PBE+D3(BJ) run on WSSe (P-6m2), +0.8% biaxial strain in the (0001) plane finished: volume = 18.8 Å³/atom
MACE-MPA-0 (machine-learned potential) run on HfSn2SiO8 (Cmmm) finished: volume = 11.4 Å³/atom
LDA run on Ga4Al2P3Sb3 (P-4m2), P-4m2 order with 44% unlike pairs finished: volume = 23.7 Å³/atom
PBE run on Hf3Mn2AlC5 (P6_3/mmc) finished: volume = 11.4 Å³/atom